DFT results

We ran GLLB-SC on MgVAsO6 (space group Cm) (remark: doubtful) and found that its hole conductivity effective mass (directional harmonic mean) is 4.396 m_0.
When InAlO3 (space group P63/mmc, #194) is calculated with PBE+D3(BJ), the hole conductivity effective mass (directional harmonic mean) is 1.480 m_0.
When YGa2N3 (space group P21/m, #11) is calculated with DFT (r2SCAN), the hole conductivity effective mass (directional harmonic mean) is 0.850 m_0.
We ran DFT (r2SCAN) on ordered In1.5Al0.5O3 (space group R3, #146) (remark: doubtful) and found that its hole conductivity effective mass (directional harmonic mean) is 1.711 m_0.